Within DFT (r2SCAN), Sn₂CoCu₅ (Pmm2) is found to have a N(E_F) of 0.516 states/eV per atom. Within DFT (PBE), NiZn (P-6m2) is found to have a N(E_F) of 0.700 states/eV per atom. Within DFT (PBEsol), In₂Ir₃LiMg₂ (P-4m2) is found to have a N(E_F) of 0.251 states/eV per atom. NbWS₂Te₂ (P3m1) (lattice parameters set to WVS₂Te₂ values) was studied in r²SCAN+rVV10, where its N(E_F) equals 0.873 states/eV per atom. L12 Pt3Sn (Pm-3m) was studied in DFT (r2SCAN), where its N(E_F) equals 0.298 states/eV per atom and its mean Fermi speed equals 3.141 10⁵ m/s. NbN (P63mc) was studied in AM05, where its N(E_F) equals 0.286 states/eV per atom, its mean Fermi speed equals 3.202 10⁵ m/s and its relative energy vs. the P63/mmc polymorph equals 425.8 meV per atom. Hg₆PAs₃ (R-3m) (lattice parameters set to Cd₆PAs₃ values) was studied in DFT (PBE), where its N(E_F) equals 0.463 states/eV per atom. Within DFT (PBE), Al₄Ir₃ (C2/m) (remark: doubtful: the cell's symmetry or starting geometry may have kept it from a lower structure) is found to have a N(E_F) of 0.379 states/eV per atom. CoRh (P-6m2) (+1.5% (11-20) biaxial strain, out-of-plane dimension fixed) was studied in DFT (PBE), where its N(E_F) equals 1.003 states/eV per atom, its mean Fermi speed equals 3.758 10⁵ m/s, its spin polarization around the Fermi energy equals -39.01 %, its largest on-site spin moment equals 1.989 μB, its strain-induced change in total energy equals 9.296 meV per atom and its direction-averaged in-plane stress σ_ip (positive for tension) equals 7.509 GPa. Within DFT (r2SCAN), ZrTiSi4 (Amm2) (+1% uniaxial strain along [010]) is found to have a N(E_F) of 0.190 states/eV per atom. Within DFT (PBEsol), γ′-NiFe₃N (uniaxial [110] strain of +1.5%) (remark: doubtful) is found to have a N(E_F) of 1.059 states/eV per atom. Within DFT-LDA, fluorite-type cobalt disilicide (Fm-3m) is found to have a N(E_F) of 0.353 states/eV per atom and a mean Fermi speed of 7.409 10⁵ m/s.